Li2GaVO4 in I-4, tetragonal by LDA+U (remark: doubtful) → hole effective mass (harmonic mean over directions) 7.179 m_0
Mg4LaCd in P4/mmm by WC → ΔE_f -0.1 eV/atom
Ta2WC2Si in I4mm, tetragonal by MACE-MPA-0 (machine-learned potential) → bulk modulus 255 GPa
tetragonal SrMoO4 by DFT-PBEsol → ΔE_f -2.6 eV/atom [observed: formation enthalpy = -1561.1 kJ/mol (298 K)]
Bi3GaP4 in Pm, monoclinic by hybrid DFT (HSE06) → calculated band gap 0.0 eV
ScBa2TaO6 in Amm2, orthorhombic by MS1 → cell volume per atom 14 Å^3/atom
Sc3InN4 in Pmmm, orthorhombic, +2.4% isotropic strain within the (010) plane by SCAN+rVV10 → cell volume per atom 12 Å^3/atom
Zr2N in R-3m, rhombohedral by hybrid DFT (HSE06) (remark: doubtful: it includes the strain energy of another functional's geometry) → ΔE_f -1.3 eV/atom
Mn3Ga2Al in Cmmm, orthorhombic, [010], [001] shear strain component = +4.5% by DFT-PBEsol → magnetic moment 1.2 Bohr magnetons per atom
TiIrNiZn in I-4m2 by DFT-PBEsol → cell volume per atom 13 Å^3/atom
CdB2SiO6 in R-3 by SevenNet-0 (machine-learned potential) → cell volume per atom 9 Å^3/atom
KHCl2 in I4/mcm, tetragonal, in the KHBr2 lattice by DFT-PBEsol → lowest ω_opt(Γ) (< 0 if imaginary) 36.89 1/cm, ε_∞ (isotropic average) 2.375, directionally averaged long-wavelength refractive index 1.541, birefringence (n_e − n_o) -0.126
Ag2CdSnSe2S2 in Pm, monoclinic by PET-OMAD-S (machine-learned potential) → isotropic aggregate V_S 1.410 km s⁻¹, elastic-constant Debye temperature T_D 161.3 K
ScAlN2 in P-3m1, trigonal by DFT (r2SCAN) → bulk modulus 237 GPa
BeHg3Se2Te2 in Cmm2, orthorhombic by GAM → ΔE_f 0.0 eV/atom
Ta3VC4 in Pm-3m, cubic by PET-MAD-S 1.6 (machine-learned potential) → polycrystalline shear modulus in the Voigt-Reuss-Hill approximation 152.7 GPa, Young's modulus E in the Hill approximation 381.6 GPa, largest normal-mode wavenumber at the simulation cell's Brillouin-zone center 588.7 1/cm, energy relative to the composition-weighted average of TaC and VC in their Fm-3m forms 12.40 meV/atom, Poisson's ratio (Hill) 0.250, longitudinal wave speed c_L in a polycrystal 6.053 km s⁻¹